First-principles data

Within HSE, SrMgAlNbO6 [F-43m] (remark: doubtful: the cell and its end members may not have kept one structure) is found to have an energy of mixing from Sr2AlNbO6 and Mg2AlNbO6 in the Fm-3m structure of 11.65 meV/atom.